[HSE] interstitial H at the (110) twin boundary in monoclinic HfO2, q = +1, areal solute density of 1 per 1.15 nm² (remark: not checked against measurements; no finite-size charge correction): ground-state-site segregation energy from an interstitial site in bulk HfO2 (negative if energetically favourable) = -0.26 eV